First-principles data

## gas-phase reaction HfCl4 → HfCl3 + Cl
a collision-limit estimate on ωB97M(2)//PBE0-D3(BJ) with Lindemann falloff results
remark: not checked against measurements
upper bound on the rate constant as log10(k/s⁻¹), 300 °C, 100 Pa N2: -28.6

## anatase TiO2 with 1 Ba for Ti and 2 F for O in 8 formula units, lowest arrangement found, stress-free
r²SCAN+rVV10 results
remark: this method missed its lab check; the rutile cell is partly reconstructed; these methods wrongly put other TiO2 phases below rutile
E − E_rutile: -141.7 meV per formula unit

## charge-compensated Sm-doped tetragonal Hf0.5Zr0.5O2 (P42/nmc) with Sm on 6.25% of cation sites and vacancies on 1.56% of O sites, stress-free, one quasi-random Hf15Zr15Sm2O63 cell
DFT (PBEsol) results
remark: not checked against measurements; the tetragonal cell is distorted, and is tetragonal only on average
ε_∞ (mean): 5.30

## reaction Ru(CO)5(g) + 5/2 O2(g) → Ru(s) + 5 CO2(g)
rev-vdW-DF2 results
remark: this method missed its lab check, putting depositions too far uphill
E_elec(products) − E_elec(reactants): -12.55 eV
Gibbs free energy change at 200 °C for gaseous reactants and products each at 1 bar: -12.90 eV
Gibbs free energy change at 300 °C for gaseous reactants and products each at 1 bar: -13.00 eV
Gibbs free energy change at 400 °C for gaseous reactants and products each at 1 bar: -13.10 eV